First-principles data

formula	functional	partial charge on the product's tantalum atom (Hirshfeld scheme) [e]
gas-phase oxidative addition TaHCp2 + HI → TaH2Cp2I	ωB97X-D3(BJ)	0.31